* SiI4 on bare CoSi2(111) terminated by a Si-Co-Si trilayer, coverage 0.91 per nm², reacted: split into SiI2 (on Co and Si) and 2 × I (on Co and Si), 2 I-Si bonds opened: r2SCAN+rVV10 (remark: not checked against measurements; other products may be lower) ΔE_ads, reactive, from the gas phase (exothermic < 0) -3.36 eV
* the reaction CHCHC* → CHC* + CH* on Hf/N-terminated HfN(100): RPBE//rev-vdW-DF2 (remark: the program warned about an electronic state) energy barrier for the surface reaction from the adsorbed initial state 1.89 eV
* monoclinic HfO2 (P21/c), Sn on Hf's site next to interstitial H, charge +1, atom: Hf with 7 O at 2.07 to 2.20 Å and 1 H at 2.39 Å, 2.4 Å from the defect: PBEsol ΔSCF on r2SCAN geometries (remark: such values missed their lab check, which had only other elements; the frozen core may make Hf's shifts 10 to 20% too large) binding-energy shift of the Hf 4f photoemission peak from its position in the defect-free material 0.34 eV
* Al2O3-on-silicon system with (001) substrate orientation, O atom (bonded to 1 Si at 1.69 Å and 2 Al at 1.83 to 1.90 Å; 1.0 Å into the amorphous Al2O3 from the interface) in a stack: PBEsol ΔSCF on HSE06 geometries (remark: atoms' shifts narrowly missed their lab check; one small model of the interface) O 1s binding energy shift relative to the average inside the amorphous Al2O3 0.69 eV, initial-state component of the oxygen 1s chemical shift from the mean peak position inside the amorphous Al2O3 1.23 eV, final-state (relaxation) component of the O 1s chemical shift referenced to the mean peak position inside the amorphous Al2O3 -0.54 eV
* hydroxylated (101) surface of α-cristobalite SiO2, 4.9 OH nm⁻², all single silanols, reaction O-Zr(NMe2)3* + H2O → O-Zr(NMe2)2(OH)* + HNMe2 (co-reactant's ligand exchange; following O-H* + Zr(NMe2)4 → O-Zr(NMe2)3* + HNMe2; the grafted Zr is bonded to one O and one OH of the surface), 1.63 nm² simulation cell: ωB97M-V//r2SCAN+rVV10 (remark: not checked against measurements; includes a rearrangement after desorption; other bonds change too; the starting surface has a lower form) desorption energy of the gaseous product -0.23 eV
* borosilicate glass with four B to 15 Si (modelled as Si30B8O72), reaction Si-O + HF → Si-F + H-O of one molecule with one Si-O bond, at one 1.63 Å bond picked for a low product, with the attacked Si bonded to 4 O, and the leaving O to 1 B and 1 Si at an angle of 137° to the bond: r2SCAN+rVV10 (remark: this method missed its lab check on reaction energies; the glass is a bond-switching model) energy of reaction from the separated gas molecule and glass, negative when energetically favored -1.05 eV
* orthorhombic In4NiCa (Cmcm), r²SCAN geometry, a < c < b setting: LAK + Boltzmann transport with a constant mean free path (remark: not checked against measurements) Δρ⊥/ρ0 (orbital, averaged over three axes, Bλ = 100 T·nm) 2.8 %, Δρ⊥/ρ0 (orbital, averaged over three axes, Bλ = 1000 T·nm) 62 %, three-axis-averaged longitudinal orbital magnetoresistance at Bλ = 100 T·nm 1.0 %, three-axis-averaged longitudinal orbital magnetoresistance at Bλ = 1000 T·nm 16 %
* the gas-phase oxidative addition RhCl3 + NH3 → RhH(NH2)Cl3: ωB97M-V//ωB97X-D3(BJ) (remark: this method missed its lab check on activation energies; a ground state's spin is unsure) activation enthalpy at 298 K relative to the separated reactants on the triplet surface 75.6 kJ mol⁻¹
* bixbyite In2O3 (Ia-3), Ca_In center, charge +1, spin 1, on the In site with 6 O at a mean 2.18 Å, about Ci symmetry, nucleus: In with 6 O at 2.14 to 2.20 Å, 2.15 Å from the atom with the most spin, mean of 2 alike: DD-PBE0 on HSE06 geometries (remark: a lower, rearranged state exists; the isotropic part lacks core polarization) indium-115 isotropic HFC constant -76.8 MHz, axial hyperfine parameter b for indium-115 (with A∥ = a + 2b) -1.97 MHz
* the gas-phase protolysis TiI4 + HCOOH → Ti(HCOO)I3 + HI: transition-state theory with Eckart tunneling on PBE0-D3(BJ)//ωB97X-D3(BJ) (remark: the same calculation in ωB97M-V missed its lab check on rates) log10 k_HPL at 100 °C (k in cm³/molecule/s) -17.3, log10 k_HPL at 200 °C (k in cm³/molecule/s) -16.6, log10 k_HPL at 300 °C (k in cm³/molecule/s) -16.0, log10 k_HPL at 400 °C (k in cm³/molecule/s) -15.6
* clean (100)-oriented TiN surface, reaction MoO2Cl2 → MoO2Cl* + Cl* at a full inhibitor layer of aniline (bound by aniline → C6H6N* + ½ H2; 4.5 per nm²), less one molecule per cell,, 1.78 nm² periodic slab, gas held at 10 Pa: transition-state theory on rev-vdW-DF2//r2SCAN+rVV10 (remark: not checked against measurements; with estimated vibrations) activation energy for reaction out of the adsorbed state from the Arrhenius equation at 400 °C 0.78 eV, log k (base 10, k in s⁻¹) for the surface reaction from the adsorbed state at 400 °C 7.4, base-10 logarithm of the reverse rate coefficient in s⁻¹ at 400 °C 12.2, log10 of the forward turnover frequency in s⁻¹ at 400 °C, neglecting the reverse reaction 4.2
* bare copper(111), reaction [C4H10O3P]* + HfCp(NMe2)3 → NMe2* + [C4H10O3P]Hf(C5H5)(NMe2)2* (HfCp(NMe2)3 = (cyclopentadienyl)tris(dimethylamido)hafnium) at a full inhibitor layer of butylphosphonic acid (bound by BuPO3H2 → PC4H10O3* + ½ H2; 5.4 per nm²), 1.48 nm² periodic slab model: r2SCAN+rVV10 (remark: not checked against measurements; a product has no bond to the surface, and might desorb; a surface atom is drawn up, over an unknown barrier) adsorbed-product state energy with respect to the isolated reactants 0.70 eV
* amorphous In-Ga-Zn oxide (In:Ga:Zn = 2:1:2), O atom (bonded to 2 Ga and 2 Zn; 2.91 Å from the defect) at an O vacancy holding two H (charge +2; as one H on metal and a hydroxyl; the missing O was bonded to 3 In and 1 Ga; nearest metals Ga at 1.8 Å, In at 2.3 Å, In at 2.5 Å, In at 2.5 Å and Ga at 3.6 Å): DFT (r2SCAN) (remark: not checked against measurements; a learned potential made the glass; without the cell's charged background, about 0.2 eV higher per unit of positive charge; with the core hole its sign may differ) initial-state O 1s core-level binding energy shift relative to the O average in the defect-free film 0.05 eV, initial-state oxygen 1s core-electron binding energy minus that of the same atom without the defect 0.25 eV
* a Si dangling bond (backed by two C and one N) near the interface of nitrided SiO2 on 4H-SiC(11-20), 0.6 Å into the 4H-SiC from interface 1, total charge 0, reaction: Si• + H2 → Si-H + H: r2SCAN+rVV10 (remark: one path at one site in one model; a doubtful saddle; no saddle lies above both ends; the same calculation in HSE06 missed its lab check) ΔETS vs. DB⁰ + H2(g) 0.59 eV
* Σ11 (332)[1-10] symmetric tilt grain boundary in rock-salt ZrN: DFT (r2SCAN) (remark: a lower structure may exist) shortest N-N contact 2.62 Å, closest N-Zr approach 2.13 Å, shortest Zr-Zr contact 2.96 Å
* reaction Al(CH3CH(CH2)CH3)3Cl* + TiCl3* → Al(CH3CH(CH2)CH3)2Cl* + Ti(CH3CH(CH2)CH3)Cl3* on Al-terminated γ-TiAl(110): harmonic transition-state theory on r2SCAN+rVV10//rev-vdW-DF2 (remark: the same calculation in rev-vdW-DF2 missed its lab check on barriers; the slab's lower magnetic state isn't used) log10 of the reverse rate constant in s⁻¹ at 300 °C, per site at unit coverages 0.6
* formation of Al(C2H4)(C2H5)2 and CH4 from Al(C2H5)3 and CH3 via gas-phase abstraction: r2SCAN-D4//ωB97X-D3(BJ) reaction enthalpy ΔHr (298 K) -80.1 kJ mol⁻¹
* germanium-doped o-HfO2 (Pbcn), dopant content 18.8% of cation sites, zero stress, one Hf26Ge6O64 special quasirandom structure (SQS): r2SCAN+rVV10 mean Ge charge state from Bader partitioning, positive for electron loss 2.55 e, mean Hf charge state from Bader partitioning, positive for electron loss 2.73 e, mean O charge state from Bader partitioning, positive for electron loss -1.35 e
* bare W(110), reaction EtSH → SEt* + H* (dissociative adsorption), 1.13 nm² cell: r2SCAN+rVV10 transition-state Bader charge of the reacting S atom -0.41 e, transition-state Bader charge of the reacting H atom -0.06 e
* asymmetric 45.0° grain boundary (4 -4 1)/(-1 -14 10) (Σ99) in CsCl-type NiAl: r2SCAN + Landauer transport (remark: this method missed its lab check on pure metals' clean boundaries; a form of nearly equal energy has another resistance) area-specific resistance 0.760 fΩ m², mean electron reflection probability for incidence from the (4 -4 1) grain 44.3 %, mean electron reflection probability for incidence from the (-1 -14 10) grain 43.8 %, Landauer G/A 0.5795 ×10¹⁵ S/m²
* gas-phase reaction In(iBu)3 → InH(iBu)2 + Me2C=CH2: CCSD(T)//PBE0-D3(BJ) (remark: not checked against measurements) ΔrH(298 K) 86.2 kJ mol⁻¹
* RuAl(110) (clean surface), surface Ru atom (bonded to 6 Al and 4 Ru, and to Cl of the adsorbate; 0.1 Å above the adsorbate-free surface's top heavy atom) beside reacted HCl (split into Cl (on Al and Ru) and H (on Ru)), 1.00 nm⁻² coverage: PBEsol ΔSCF on r2SCAN+rVV10 geometries (remark: its lab check passed, but had no case like this; its calibration, in a metal, may not carry over; other products may be lower) Ru 3d5/2 core-level binding energy relative to EF (calibrated against one experimental peak) 278.69 eV
* OH-terminated amorphous InGaZnO4 (6.9 OH nm⁻²), surface Ga atom (bonded to 3 O, and to N of the adsorbate; 1.0 Å below the adsorbate-free surface's top heavy atom) beside reacted Zr(NMe2)4 (turned into C8H25N4Zr (with H from the slab, on Ga and O)), 0.86 nm⁻² coverage: r2SCAN ΔSCF on r2SCAN+rVV10 geometries (remark: its lab check passed, but had no case like this; one small patch, and a learned potential made the glass; the surface is metastable, as it has a lower form; other products may be lower) Ga 2p3/2 CLS relative to the substrate component 0.20 eV, initial-state component of the Ga 2p3/2 binding energy shift with respect to the substrate line 0.04 eV, final-state relaxation term in BE(Ga 2p3/2) − BE(substrate Ga 2p3/2) 0.16 eV
* free-standing Hf0.5Zr0.5O2 slab (parent phase: tetragonal P42/nmc, orientation: (101), cation layers: 3), indices based on a 3.6 × 3.6 × 5.2 Å unit cell, layered Hf/Zr ordering, bare surfaces: r2SCAN+rVV10 (remark: not checked against measurements; it may have no barrier to the lower form; only metastable) effective coordination number in cation layer 1, counted from the surface with the higher vacuum level 6.2, effective coordination number in cation layer 2, counted from the surface with the higher vacuum level 7.2, effective coordination number in cation layer 3, counted from the surface with the higher vacuum level 6.2
* individual Mo atom on the (110) surface of Ir: transition-state theory on PBEsol (remark: the same calculation in r2SCAN+rVV10 missed its lab check on barriers; the prefactor is assumed, and may be tenfold off) exchange rate per path with a surface atom at 25 °C 0.00028 s⁻¹, exchange rate per path with a surface atom at 100 °C 0.42 s⁻¹, exchange rate per path with a surface atom at 250 °C 1700 s⁻¹, exchange rate per path with a surface atom at 400 °C 170000 s⁻¹
* cubic Si (Fd-3m), Te on Si's site at the 30° Shockley partial, Burgers vector 1/6⟨112⟩, line along ⟨110⟩, glide plane (111), core structure: glide set, with its core atoms paired along the line, one defect per 15.4 Å of line: DFT (r2SCAN) nearest-neighbor distance of Te at the dislocation core, charge state +1 2.65 Å, net atomic charge of Te at the dislocation core from Löwdin population analysis, charge state +1 0.32 e, Hirshfeld μ(Te), core site, charge state +1 0.09 μB, lowest-energy site to core center distance (q = +1) 1.8 Å, excess Voronoi cell volume in the defect-free core at its preferred segregation site (charge state +1) 8.2 %
* t-ZrO2 (P42/nmc), lattice-matched to the polar phase's (101) plane under +2% biaxial strain, in its own preferred orientation by energy: r2SCAN+rVV10 (remark: not checked against measurements) tr(ε∞)/3 5.07
* niccolite (NiAs), monocrystalline with (0001) top facet, current flow along [11-20], zero surface specularity: r2SCAN + a Boltzmann size-effect model (remark: not checked against measurements; its bulk resistivity comes from a calculation that missed its lab check; the lattice has imaginary phonons at 295 K in one or more functionals) ρ_film (5 nm, 295 K) 28.4 μΩ cm, ρ_film (10 nm, 295 K) 21.4 μΩ cm, ρ_film (20 nm, 295 K) 18.0 μΩ cm
* gas-phase dissociative ionization e⁻ + MoMeCl → MoCl⁺ + CH3 + 2 e⁻: CCSD(T)//ωB97X-D3(BJ) (remark: not checked against measurements) thermochemical threshold at 0 K 10.45 eV
* clean (110) surface of molybdenum, surface Mo atom (bonded to 10 Mo, and to O of the adsorbate; 0.1 Å above the adsorbate-free surface's top heavy atom) beside intact adsorbed SiMe3(OMe), 0.89 nm⁻² coverage: r2SCAN on r2SCAN+rVV10 geometries Mo Bader charge (ground state) 0.17 e, Bader atomic charge q(Mo) in the core-hole final state, hole charge counted -0.25 e
* otherwise chlorine-terminated Ge(001) 2x1 surface, reaction B2H6(g) → BH3* + BH3(g) (dissociative adsorption) at the two atoms of one dimer (bare Ge and bare Ge), 2.56 nm² simulation cell: r2SCAN+rVV10 (remark: the saddle covers only part of the step) TS distance between the B and Ge atoms that become bonded 2.32 Å, TS bond length of the B–B bond that is cleaved 1.94 Å, transition-state interatomic distance of the B–H bond broken in the reaction, smaller of two values 1.36 Å, TS bond length of the longer of the two B–H bonds that are cleaved 1.97 Å, lower bound on the imaginary frequency of the transition state 261 cm-1
* InAs (F-43m), twin lamella three spacings thick on (111), both faces together: DFT (r2SCAN) (remark: not checked against measurements) planar fault energy 29.1 mJ/m², unrelaxed fault energy 29.7 mJ/m²